crystal & space group & case & theory & remark & result & experiment \\
\hline
(110)-oriented Lu$_{2}$Zr$_{2}$O$_{7}$ surface & C2/m, #12 & 16.3 Å film & HISS & - & computed bandgap energy 5.73 eV & - \\
HfSe2I2 & P-1 & - & rev-vdW-DF2 & - & E$_{f}$ -1.03 eV/atom & - \\
V$_{4}$Mo$_{3}$Fe & P4/mmm, #123 & neutral Fe-on-Mo antisite (8-fold site), 32-atom cell, from the pure elements & r2SCAN & doubtful & defect formation enthalpy ΔH$_{f}$ 0.43 eV & - \\
BaMgZn$_{2}$ & R$\bar{3}$m, #166 & - & r2SCAN & - & E$_{f}$ -0.16 eV/atom & - \\
KLaTi$_{2}$O$_{6}$ & C2/m, #12 & F incorporated on the O sublattice (4-fold site), 1 in 18 & PBEsol & - & net spin magnetic moment per cell 1 Bohr magnetons; maximum site-projected spin moment 0.210 Bohr magnetons & - \\
MgYAl4 & Immm & - & HSE06 & doubtful: it includes the strain energy of another functional's geometry & E$_{f}$ -0.31 eV/atom & - \\
(110)-oriented AlN surface & P4$_{2}$/mnm, #136 & 5.6 Å film & HSE06 & - & computed bandgap energy 2.99 eV & bulk AlN (phase not stated): band gap 6.2 eV (extrapolated to 0 K, Varshni fit) \\
(100)-oriented Mn$_{5}$Ge surface & Cmmm, #65 & 3.7 Å film & r2SCAN & doubtful: it includes the strain energy of another functional's geometry & γ$_{surf}$ 2.01 J m-2 & - \\
(010)-oriented Hf$_{2}$ZrIrAu$_{2}$Al$_{3}$ surface & Amm2, #38 & 5.8 Å film & TM & - & electronic DOS in a window of about ±0.2 eV centered on the Fermi energy 0.787 states/eV per atom & - \\
PdSn$_{2}$ & Fm$\bar{3}$m, #225 & neutral Pd-on-Sn antisite, 24-atom cell & PBEsol+DMFT & - & maximum PM-phase persistent d-shell moment 0.018 Bohr magnetons; largest instantaneous d-shell moment m$_{inst}$ 0.714 Bohr magnetons & - \\
(101)-oriented LaRhNiSnAs surface & P4/nmm, #129 & 11.9 Å film & r2SCAN+rVV10 & doubtful: it includes the strain energy of another functional's geometry & γ$_{surf}$ 1.28 J m-2 & - \\
TaCo & Cmcm & (010) surface, 8.3 Å film & PET-OMat-S (machine-learned potential) & - & γ$_{surf}$ 2.38 J m-2 & - \\
(010)-oriented ordered Cd$_{0.5}$Zn$_{0.5}$O surface & Pna2$_{1}$, #33 & 3.4 Å film & HSEsol & - & E$_{vac}$ − E$_{CBM}$ 3.92 eV & - \\
(100)-oriented ordered Hg$_{0.8}$Zn$_{0.2}$S surface & I$\bar{4}$m2, #119 & 8.1 Å film & r2SCAN & doubtful: it includes the strain energy of another functional's geometry & γ$_{surf}$ 0.25 J m-2 & - \\
BiInNi$_{2}$O$_{6}$ & R3, #146 & neutral O vacancy defect (next to 2 Ni), 40-atom cell & HSE06 & - & electronic DOS in a window of about ±0.4 eV centered on the Fermi energy 0.026 states/eV per atom; spin polarisation in the vicinity of the Fermi level 37.65 %; net spin magnetic moment per cell 10 Bohr magnetons; maximum site-projected spin moment 1.651 Bohr magnetons & - \\
KTe & P63/mmc & (11-20) surface, 11.1 Å film & HSE06 & - & ionisation energy 4.12 eV & - \\
ZrRu$_{3}$C & Pm$\bar{3}$m, #221 & - & PBEsol & - & electronic DOS in a window of about ±0.4 eV centered on the Fermi energy 0.332 states/eV per atom & - \\
(11$\bar{2}$0)-oriented SrCaNI surface & R$\bar{3}$m, #166 & 7.7 Å film & HSE06 & - & computed bandgap energy 1.97 eV & - \\
(100)-oriented FePdP surface & P4/nmm, #129 & 7.2 Å film & MGGAC & - & computed bandgap energy 0.00 eV & - \\
Pt3Al & I4/mcm & Co substituting for Al, 1 in 8 & r2SCAN & - & length of lattice vector a 5.475 Å; c 7.861 Å; doped-site bond distance d$_{avg}$, averaged over the 12 nearest neighbours 2.757 Å; relative change in mean atomic volume -0.121 % & - \\
(001)-oriented CoTi$_{2}$S$_{4}$ surface & C2/m, #12 & 5.1 Å film & SevenNet-l3i5 (machine-learned potential) & - & γ$_{surf}$ 1.16 J m-2 & - \\
(110)-oriented ordered In$_{0.2}$Ga$_{0.4}$Al$_{0.4}$N surface & I4mm, #107 & 6.4 Å film & r2SCAN+SOC & doubtful: it includes the strain energy of another functional's geometry & γ$_{surf}$ 0.89 J m-2 & - \\
(010)-oriented AgTeI surface & C2/m, #12 & 6.3 Å film & PBEsol & - & nearest-neighbor distance averaged over all atoms 2.693 Å; z$_{max}$ − z$_{min}$ of the slab's atomic positions 4.726 Å; minimum atomic pair distance r$_{min}$ 2.630 Å & - \\
MgSnP & - & (100) film, about 9 Å thick (on the ordered crystal's own axes), with In for the outermost Mg & mTASK & doubtful & electronic DOS in a window of about ±0.2 eV centered on the Fermi energy 0.541 states/eV per atom & - \\
TiBi$_{4}$ & C2/c, #15 & - & PBEsol & doubtful: it relaxed to a cell whose proportions differ from the given one's by over 8% & V/N 27.8 Å3/atom & - \\
Si$_{4}$C$_{3}$Ge & Pm, #6 & neutral C-on-Si antisite (next to 3 C and 1 Ge), 32-atom cell & optB88-vdW & doubtful: a reported test of magnetic order or of stability may not show what is said of it & electronic DOS in a window of about ±0.4 eV centered on the Fermi energy 0.080 states/eV per atom & - \\
Bi2Te3-type In$_{2}$Te$_{3}$ & - & Sn incorporated on the In sublattice, 1 in 14 & r2SCAN+D3(BJ) & - & length of lattice vector a 4.258 Å; c 29.67 Å; doped-site bond distance d$_{avg}$, averaged over the 6 nearest neighbours 3.026 Å; relative change in mean atomic volume 0.688 % & - \\
MnFe2Co & P-6m2 & (11-20) surface, 4.9 Å film & r2SCAN & doubtful & E$_{vac}$ − E$_{F}$ 3.94 eV & - \\
SiSn & I213 & (001) surface, 3.6 Å film, hydrogen-capped & r2SCAN+SOC & doubtful: it includes the strain energy of another functional's geometry & surface formation energy with respect to the bulk and H$_{2}$ molecules 0.057 J m-2 & - \\
Ti7MoCN3 & #8 & - & r2SCAN+SOC & - & electronic DOS in a window of about ±0.4 eV centered on the Fermi energy 0.460 states/eV per atom & - \\
TiSnSe$_{4}$ & P$\bar{3}$m1, #164 & Ta incorporated on the Ti sublattice, 1 in 6 & PET-OMat-S+D3(BJ) (machine-learned potential) & - & substitutional energy 0.91 eV & - \\
SrCa4O5 & C2/m & - & PBEsol & doubtful & m$_{e}$* 0.54 m_e & - \\